At the r²SCAN shifted to the HSE06 gap level, Cs2AuBrF8 (Immm) shows a refractive index at 589 nm (along a) of 1.47, a refractive index at 589 nm (along b) of 1.74 and a refractive index at 589 nm (along c) of 1.75.
According to r²SCAN+U, Na2MnGeF6 (R3) has a site moments (Mn) of 4.26 μB.
At the r²SCAN level, Lu5Os2O12 (C2/m) shows a sizes of spin moments (with spin-orbit coupling, Os) of 0.66 μB.
At the r²SCAN level, CaNi2Sn2 (C2/m) shows a volume of 20.2 Å³ per atom.
According to r²SCAN, UNH (R-3m) has a states at Fermi level with spin-orbit coupling of 0.42 per eV per atom.
At the r²SCAN level, Zr2Pt2InSb (I-42d) shows a bulk modulus of 142 GPa.
According to r²SCAN, CoPSe (Pca21) has a distance to the next valence band of 0.13 eV.
According to r²SCAN+rVV10, RbTlCdBr4 (P21/m) has an electron mass (at 5° from c) of 0.82 m_e, an electron mass (along b) of 0.86 m_e and an electron mass (at 5° from the normal to the bc plane) of 3.5 m_e.